Formula & Space group & Case & Method & Result \\
\hline
(10$\bar{1}$0) ZrNbHgC surface & P$\bar{3}$m1 & - & r²SCAN & surface energy 1.8 J/m2 \\
CuGaTeS & Cc & temperature: 300 & HSE06 & lattice thermal conductivity along c at 300 K by the Boltzmann equation in HSE06 7.75 W/(m K) \\
Cd$_3$SeS$_2$ & Cc & - & r²SCAN & shear modulus 16 GPa; Young's modulus 45 GPa \\
SnV$_2$O$_6$ & P4$_2$/mnm & temperature: 300, grain: 20 & r²SCAN & share of the heat-carrying phonons' scattering that is by four-phonon collisions at 300 K by the Boltzmann equation in r2SCAN 9.5 %; free path beyond which half of the heat is carried at 300 K by the Boltzmann equation in r2SCAN 12.7 nm \\
Sr2ZnWO6 & P21/c & (111) surface & r²SCAN & surface energy 1.1 J/m2 \\
Cd4ZnS5 & R3m & - & r2SCAN+rVV10 & electron mass in the lightest direction 0.17 mₑ; electron mass in the heaviest direction 0.17 mₑ; electrons' distance to the next band at their edge 1.24 eV; electrons' least distance to the next band, among the states near their edge 1.00 eV; distance from the electrons' edge to the other spin's 0.00 eV; hole mass in the lightest direction 0.74 mₑ \\
NbPtSi & Pnma & - & the Boltzmann equation for a metal (on r2SCAN's electron-phonon coupling, with PBEsol's spin-orbit correction) & mean free path of electrons at 300 K in r2SCAN, with any correction for spin-orbit coupling 2.1 nm; phonon-limited resistivity at 300 K in r2SCAN, with any correction for spin-orbit coupling 122.71 μΩ cm; resistivity at 300 K of a square wire 8 nm wide in r2SCAN, with any correction for spin-orbit coupling 121.6 μΩ cm; Drude lifetime of the electrons at 300 K in r2SCAN, with any correction for spin-orbit coupling 6.3 fs; ratio of the highest to the lowest resistivity by direction 1.69; phonon-limited resistivity at 300 K along the best direction 99.07 μΩ cm \\
CaFe$_2$Cl$_8$ & C2/c & - & r2SCAN+U+rVV10 & net moment 0.0 μB/atom \\
Hf2TaSi2 & P4/mbm & - & r²SCAN & phonon-limited resistivity at 300 K 16 μΩ cm \\
α-BaTi(PO$_4$)$_2$ & - & - & r²SCAN & density 3.74 g/cm³; energy above competing phases -33 meV/atom; cohesive energy 5.99 eV/atom \\
(0001) CdMnSn$_2$O$_6$ surface & R3 & - & r²SCAN & surface energy 0.7 J/m2 \\
(110) TmMn$_6$Al$_6$ surface & Imm2 & - & r²SCAN & surface energy 1.7 J/m2 \\